Calculated properties

Q: What does r²SCAN+rVV10 give for NaInBr₄ (sodium indium bromide) (space group P2₁2₁2₁)?
A: The calculated lowest direct bandgap is 3.23 eV.

Task: estimate the GW (G0W0 from r²SCAN) result for LiBH4 (space group Pnma).
Answer: calculated lowest direct bandgap 10.57 eV, Z(VBM) 0.82 and spectral weight of the quasiparticle peak at the CBM 0.86

Q: What does HSE give for BaCdScF7 (space group Cmcm)?
A: The calculated lowest direct bandgap is 7.24 eV and the calculated Eg^SOC is 7.16 eV.

Task: estimate the r²SCAN result for SrSi(BO₃)₂ (space group R3̄).
Answer: calculated lowest direct bandgap 6.59 eV

Task: estimate the HSE result for Tl₂Zr(AsO₄)₂ (space group P3̄).
Answer: calculated lowest direct bandgap 5.00 eV, calculated Eg^SOC 4.78 eV and calculated minimum direct band gap with spin-orbit coupling 4.85 eV

Q: What does HSE give for C₆H₈ClN₃O₅ (space group P1̄)?
A: The calculated lowest direct bandgap is 4.27 eV and the calculated Eg^SOC is 4.17 eV.

Task: estimate the HSE result for Ac2MnInO6 (space group C2/m).
Answer: calculated lowest direct bandgap 2.91 eV and calculated Eg^SOC 2.31 eV

Task: estimate the HSE result for ZnGa₂Te₂Se₂ (space group P1).
Answer: calculated lowest direct bandgap 2.10 eV, calculated Eg^SOC 1.93 eV and calculated minimum direct band gap with spin-orbit coupling 1.93 eV

Task: estimate the HSE result for Na6Sn2S7 (space group C2/c).
Answer: calculated lowest direct bandgap 3.21 eV, calculated Eg^SOC 3.20 eV and calculated minimum direct band gap with spin-orbit coupling 3.20 eV

Task: estimate the HSE result for Ba₃HfS₅ (barium hafnium sulfide) (space group I4/mcm).
Answer: calculated lowest direct bandgap 2.43 eV, calculated Eg^SOC 2.42 eV and calculated minimum direct band gap with spin-orbit coupling 2.42 eV

Task: estimate the GW (G0W0 from r²SCAN) result for K2MgH4 (space group I4/mmm).
Answer: calculated lowest direct bandgap 6.52 eV, Z(VBM) 0.79 and spectral weight of the quasiparticle peak at the CBM 0.84

Task: estimate the HSE result for EuTa₂O₆ (europium tantalum oxide) (space group Pnma).
Answer: calculated lowest direct bandgap 0.92 eV

Task: estimate the r²SCAN+U result for Rb2GaWF6 (space group Fm-3m).
Answer: calculated lowest direct bandgap 3.82 eV and calculated Eg^SOC 3.63 eV

Task: estimate the HSE result for Ba2IrH5 (space group I4mm).
Answer: calculated lowest direct bandgap 0.79 eV, calculated Eg^SOC 0.79 eV and calculated minimum direct band gap with spin-orbit coupling 0.81 eV

Q: What does HSE give for LaGd(PO₄)₂ (space group I4̄m2)?
A: The calculated lowest direct bandgap is 7.40 eV.

Q: What does HSE give for Ca₂ErPaSb₄ (calcium erbium protactinium antimonide) (space group P2/m) (remark: 4f levels left out)?
A: The calculated lowest direct bandgap is 0.38 eV.